optB88-vdW//rev-vdW-DF2 predicts that CHOH/Mo(111) (remark: the same calculation in rev-vdW-DF2 missed its lab check) has a formation energy E_f with respect to gaseous CH4, H2O and H2 of 1.04 eV.